First-principles data

Compound  System  Method  Remark  Distance between neighboring atomic planes at the interface of layers 1 and 2 from the bottom [Å]  Distance between neighboring atomic planes at the interface of layers 2 and 3 from the bottom [Å]  Distance between neighboring atomic planes at the interface of layers 3 and 4 from the bottom [Å]  Distance between neighboring atomic planes at the interface of layers 4 and 5 from the bottom [Å]
5-layer stack of WS2 in AbA BcB CaC BcB AbA stacking  stacking listed bottom to top, anions in uppercase  optB86b-vdW  not checked against measurements  3.068  3.066  3.066  3.068